Calculated properties

| crystal | space group | case | method | remark | optical absorption edge taken at α = 1 μm⁻¹ [eV] |
|---|---|---|---|---|---|
| NaNbOF4 | Cc | - | r2SCAN+rVV10 with independent particles and HSE06's gap, where absorption reaches 1 per μm | - | 6.22 |
| LiBiSe2 | R-3m | gap: HSE06, wavelength: 589, thickness: 500 | r2SCAN with independent particles and HSE06's gap, where absorption reaches 1 per μm | - | 2.02 |
| triclinic SrTiCl₆ | P1, no. 1 | - | r2SCAN+rVV10 with independent particles and HSE06's gap, where absorption reaches 1 per μm | by direct transitions alone, 0.06 eV above the indirect gap | 3.45 |
| BaSrNI | R-3m | - | r2SCAN+rVV10 with independent particles and HSE06's gap, where absorption reaches 1 per μm | 0.57 eV above the gap | 2.53 |